Computed values

Compound	Symmetry	Method	Remark	Energy of formation [eV per atom]
Zr3NiSi4	Pm	GGA-PBEsol	-	-0.71
HgZnS2	P63mc	WC	-	-0.48
ZrTaSi2	Pm	GGA-PBE	doubtful: it includes the strain energy of another functional's geometry	-0.66
cubic Sr2LuIn	Fm-3m	GGA-PBEsol	-	-0.07